Calculated properties

With RPBE, we obtain for Mo (bcc) sigma-5 (210)[001] symmetric tilt boundary containing Sc (1 solute atom per 0.89 nm²) (remark: the same calculation in r2SCAN missed its lab check) a ΔE_seg for the most stable segregation site, bulk Mo substitutional reference (negative = attractive) of -0.55 eV.